DFT results

## BiAg2Sb (space group Pmma, orthorhombic), superlattice, 1/1 stacking
GGA-PBEsol results
ΔHf: 0.06 eV per atom

## Tl6Zr (space group Fm-3m, cubic)
r2SCAN+rVV10+SOC results
remark: doubtful: it includes the strain energy of another functional's geometry
ΔHf: 0.04 eV per atom

## SnAlTa3Zr (space group Amm2, orthorhombic), superlattice, 2/2 stacking
r²SCAN results
ΔHf: -0.05 eV per atom

## SnIr2Zr (space group Cmcm, orthorhombic)
GGA-PBEsol results
ΔHf: -0.57 eV per atom

## perovskite-type NbRbO3 (space group Amm2, orthorhombic)
GGA-PBEsol results
ΔHf: -2.58 eV per atom

## GaAlPt2NiTi (space group Pmm2, orthorhombic), superlattice, 2/2 stacking
HSE06 results
remark: doubtful: it includes the strain energy of another functional's geometry
ΔHf: -0.76 eV per atom

## Ga2PtPdLa2N2 (space group P-4m2, tetragonal), superlattice, 1/1 stacking
WC results
remark: doubtful: it includes the strain energy of another functional's geometry
ΔHf: -1.00 eV per atom

## VSe2 (space group R3m)
rev-vdW-DF2 results
ΔHf: -0.72 eV per atom

## Y2PdAl (space group Amm2)
r²SCAN results
ΔHf: -0.67 eV per atom

## TiZrGe2O8 (space group I-4m2, tetragonal), superlattice, 1/1 stacking
MS2 results
remark: doubtful: it includes the strain energy of another functional's geometry
ΔHf: -2.48 eV per atom

## Ni2B (space group P6_3/mmc, hexagonal)
SevenNet-0 (machine-learned potential) results
ΔHf: -0.15 eV per atom
measured: Ni2B (tetragonal, I4/mcm): formation enthalpy -63.8 kJ/mol, or -0.22 eV/atom (298 K)

## Sn2In2AuSb (space group P2/c, monoclinic), superlattice, 2/2 stacking
r2SCAN+D3(BJ)-ATM results
ΔHf: -0.02 eV per atom